With r²SCAN+rVV10, we obtain for molybdic anhydride in Cm a magnetic moment per atom of 0.00 μ_B/atom.
Calculations on YbPt3 in Pm-3m with r²SCAN yield a magnetic moment per atom of 0.00 μ_B/atom.
With r²SCAN, we obtain for BaAuRuO₅ in Imma a magnetic moment per atom of 0.00 μ_B/atom.
With r²SCAN, we obtain for K₆PBr₃ in R-3 a magnetic moment per atom of 0.00 μ_B/atom.
Calculations on cadmium dichloride in R-3m with vdW-DF3-opt2 yield a magnetic moment per atom of 0.00 μ_B/atom.
Calculations on CrFeNi₂ in Pmma with r²SCAN yield a magnetic moment per atom of 0.00 μ_B/atom.
Calculations on LuCo₄B in P6/mmm with r²SCAN yield a magnetic moment per atom of 0.80 μ_B/atom. In the lab, it shows a saturation moment per atom of 0.357 μB.
With r²SCAN+rVV10, we obtain for KCoI4 in P4/nbm a magnetic moment per atom of 0.00 μ_B/atom.
With HSEsol, we obtain for LiAgGa₂S₄ in I-4 a magnetic moment per atom of 0.00 μ_B/atom.
Calculations on MgAlZrN₃ in R3m with r²SCAN yield a magnetic moment per atom of 0.00 μ_B/atom.
Calculations on Li₆CS in P4/mmm with r²SCAN+rVV10 yield a magnetic moment per atom of 0.00 μ_B/atom.
Calculations on CaAlSiH in P3m1 with r²SCAN yield a magnetic moment per atom of 0.00 μ_B/atom.
With r²SCAN+D4, we obtain for Si₂H₂S₃ in P-42₁c a magnetic moment per atom of 0.00 μ_B/atom.
Calculations on LaGdAl2O6 in Pmn21 with r²SCAN yield a magnetic moment per atom of 0.70 μ_B/atom.
With r²SCAN, we obtain for HfFe₄P₂ in P4₂/mnm a magnetic moment per atom of 1.31 μ_B/atom.
Calculations on Lu3Ni2PdIn3 in P-62m with r²SCAN yield a magnetic moment per atom of 0.00 μ_B/atom.
Calculations on CaBePF in P4/nmm with r²SCAN yield a magnetic moment per atom of 0.00 μ_B/atom.
With r²SCAN+rVV10, we obtain for CeCdF6 in P42/m a magnetic moment per atom of 0.00 μ_B/atom.
Calculations on K₂Au₂P₂Se₆ in C2/m with optB86b-vdW yield a magnetic moment per atom of 0.00 μ_B/atom.
With PBE, we obtain for titanium monosulphide in Pm-3m a magnetic moment per atom of 0.00 μ_B/atom.
With r²SCAN+rVV10, we obtain for Rb₂SCl₆ in Fm-3m a magnetic moment per atom of 0.00 μ_B/atom.
Calculations on PaTaO₅ in Pma2 with PBEsol yield a magnetic moment per atom of 0.00 μ_B/atom.
With PBE, we obtain for GdV₂B₆ in Immm a magnetic moment per atom of 0.74 μ_B/atom.
With r²SCAN, we obtain for Ba₂GaTaO₆ in Cmcm a magnetic moment per atom of 0.00 μ_B/atom.